r2SCAN meta-GGA run on Mg2NiZn2 (space group C2/c) finished: orbital-resolved DOS at EF for Ni 3d (eV⁻¹ per Ni atom) = 0.42, orbital-resolved DOS at EF for Zn 3d (eV⁻¹ per Zn atom) = 0.007
r²SCAN+rVV10 run on La7Bi2SbN2 (space group I4/mmm) finished: density of states at the Fermi level = 0.80 per eV per atom
r2SCAN meta-GGA run on AgMgRhCl6 (space group P-31c) finished: E_f = -1.2 eV per atom
r2SCAN meta-GGA run on SrWMnP2 (space group I-4m2) finished: avg. Bader charge (Sr) = 1.44 e, avg. Bader charge (W) = 0.62 e, avg. Bader charge (Mn) = 0.64 e, avg. Bader charge (P) = -1.34 e
r2SCAN meta-GGA run on Ti3MnB4 (space group Pmmm) finished: elastic modulus c11 = 584 GPa, elastic modulus c12 = 120 GPa, elastic modulus c13 = 64.7 GPa, elastic modulus c22 = 375 GPa, elastic modulus c23 = 67.3 GPa, elastic modulus c33 = 542 GPa
r2SCAN meta-GGA run on tantalum trialuminide (space group Pmmn) finished: Drude plasma energy ħΩ_p = 0.78 eV, Fermi velocity vF (rms) = 2.79 ×10⁵ m/s, ρ·λ = 261 ×10⁻¹⁶ Ω m², lowest free-carrier plasma energy = 0.59 eV, maximum Drude plasma frequency = 0.99 eV, resistivity scaling figure of merit ρλ for the best axis = 166 ×10⁻¹⁶ Ω m²
r2SCAN meta-GGA run on Ti2AuB2 (space group Cmmm) finished: σ_abs/V for a small spherical nanoparticle in water at λ = 400–700 nm = 15 μm²/μm³, σ_abs/V for a small spherical nanoparticle in water at λ = 700–1350 nm = 6.3 μm²/μm³
r²SCAN+rVV10 run on CsRb(NH2)2 (space group Pm) finished: N–H nearest-neighbor distance = 1.02 Å, Cs–N nearest-neighbor distance = 3.02 Å, Rb–N nearest-neighbor distance = 3.10 Å
r²SCAN+rVV10 run on h-BN (space group P63/mmc) finished: density-of-states mass of conduction electrons = 2.4 m₀, NC (300 K) = 9.5e+19 cm^-3, energy separation between the two lowest conduction bands = 1.06 eV, mh = 1.7 m₀, hole DOS mass mdh = 7.5 m₀, effective density of states at the valence band edge at 300 K = 5.1e+20 cm^-3
r2SCAN meta-GGA run on Y2MgIr2 (space group Immm) finished: orbital-resolved DOS at EF for Y 4d (eV⁻¹ per Y atom) = 0.49, orbital-resolved DOS at EF for Ir 5d (eV⁻¹ per Ir atom) = 0.33
r²SCAN shifted to the HSE06 gap run on MgCdS2 (space group P3m1) finished: refractive index in the long-wavelength limit = 2.30, high-frequency dielectric constant = 5.30, index of refraction at 589 nm = 2.43, birefringence in the long-wavelength limit = 0.127, 589 nm birefringence = 0.154, absorption threshold for vertical transitions at α = 1 μm⁻¹ = 2.75 eV
r2SCAN meta-GGA run on CuAuF5 (space group P-1) finished: highest spin moment in any atom-centred sphere = 0.75 Bohr magnetons
r²SCAN+rVV10 run on BaSr2Al2As4 (space group C2/m) finished: theoretical band-gap energy = 0.6 eV
r2SCAN meta-GGA run on Sc5NiPd4 (space group P4/mmm) finished: E_f = -0.8 eV per atom
r2SCAN meta-GGA run on Ac2MnSnS6 (space group P2_1/c) finished: electric field gradient Vzz at Sn = 6.58 ×10²¹ V/m², EFG asymmetry (Sn) = 0.24
r2SCAN meta-GGA run on Rb3CrH6 (space group Fm-3m) finished: effective mass of electrons = 0.86 m₀
r2SCAN meta-GGA run on YPtCu (space group Cmcm) finished: volume per atom = 19 Å^3/atom
r2SCAN meta-GGA run on AgInCr4Se8 (space group F-43m) finished: net magnetic moment μ = 0.9 Bohr magnetons per atom
HSE06 hybrid DFT run on magnesium telluride (space group P6_3/mmc) finished: theoretical band-gap energy = 1.6 eV [observed: MgTe (phase not stated): band gap = 3.49 eV]
r2SCAN meta-GGA run on Fe3Ni2Rh (space group Cmmm) finished: net magnetic moment μ = 1.8 Bohr magnetons per atom
r2SCAN meta-GGA run on Ag5Au (space group Amm2) finished: Im ε_inter at ħω = 3 eV = 2.3, Im ε_inter at ħω = 5 eV = 3.9
r²SCAN+rVV10 shifted to the HSE06 gap run on C2H6ClCuN7 (space group P2_1/c) finished: refractive index at 589 nm for light polarized at 7° to a = 1.70, index of refraction along b at a wavelength of 589 nm = 1.74, RI at 589 nm (close to the ab-plane normal) = 2.28
r2SCAN meta-GGA run on Sc2NiIr3Si4 (space group P-4m2) finished: number of 3p electrons per silicon atom in filled states = 2.9, centre of gravity of the occupied Si 3p states with respect to the Fermi energy = -4.43 eV
r2SCAN meta-GGA run on Nb4AuZnC2 (space group P-6m2) finished: unscreened Drude plasma energy = 3.71 eV, smallest eigenvalue of the unscreened plasma frequency tensor = 3.29 eV, lowest plasmon energy ħω_pl = 17.32 eV, percentage of solar radiation absorbed by an opaque slab = 44 %, fraction of daylight transmitted by a 10-nm-thick film = 22 %, width of the hyperbolic frequency range = 0.00 eV
r²SCAN shifted to the HSE06 gap run on sodium orthoborate (space group P2_1/c) finished: refractive index in the long-wavelength limit = 1.52, high-frequency dielectric constant = 2.31, index of refraction at 589 nm = 1.53, birefringence in the long-wavelength limit = 0.028, 589 nm birefringence = 0.030, Abbe value = 53
r²SCAN+rVV10 run on TeSe2 (space group R-3m) finished: energy spacing of the two uppermost valence bands = 1.11 eV
r²SCAN+U run on Fe2BP3O12 (space group P6_3/m) finished: elastic modulus c11 = 155 GPa, elastic modulus c12 = 6.8 GPa, elastic modulus c13 = 45.8 GPa, elastic modulus c33 = 164 GPa, elastic modulus c44 = 29.1 GPa
r²SCAN+rVV10 shifted to the HSE06 gap run on C11H13NO (space group P2_1) finished: refractive index in the long-wavelength limit = 1.73, high-frequency dielectric constant = 2.98, index of refraction at 589 nm = 1.76, birefringence in the long-wavelength limit = 0.205, 589 nm birefringence = 0.232, Abbe value = 26
r²SCAN+rVV10 shifted to the HSE06 gap run on RbNaZnBr4 (space group P21/m) finished: refractive index in the long-wavelength limit = 1.74, high-frequency dielectric constant = 3.02, index of refraction at 589 nm = 1.77, birefringence in the long-wavelength limit = 0.012, 589 nm birefringence = 0.012, Abbe value = 34
r2SCAN meta-GGA run on Y2Pd3Zn (space group P6_3/mmc) finished: electric field gradient Vzz at Pd = -8.53 ×10²¹ V/m², EFG asymmetry (Pd) = 0.79, Pd quadrupolar coupling magnitude = 136 MHz, highest-frequency Pd NQR line = 37.3 MHz, electric field gradient Vzz at Zn = -3.91 ×10²¹ V/m², EFG asymmetry (Zn) = 0.00
r²SCAN+rVV10 run on zinc-blende ZnPo finished: bulk modulus B0 = 45 GPa
r2SCAN meta-GGA run on YMgRu (space group P-62m) finished: Drude plasma energy ħΩ_p = 2.89 eV, Fermi velocity vF (rms) = 3.35 ×10⁵ m/s, ρ·λ = 20.5 ×10⁻¹⁶ Ω m², lowest free-carrier plasma energy = 2.74 eV, maximum Drude plasma frequency = 3.16 eV, resistivity scaling figure of merit ρλ for the best axis = 17.7 ×10⁻¹⁶ Ω m²